DFT results

Formula, Symmetry, Case, Functional, Remark, Density of states N(E) averaged over approximately EF ± 0.4 eV [states/eV per atom]
CdSn₂S₃, "I4/mmm, tetragonal", I4/mmm-ordered, hybrid DFT (HSE06), -, 0.035
Mo₂HfSi₃C₆, "P3m1, trigonal", -, hybrid DFT (HSE06), "doubtful: the average over energy may be far from the value at the Fermi level itself, and can even change the other way", 0.224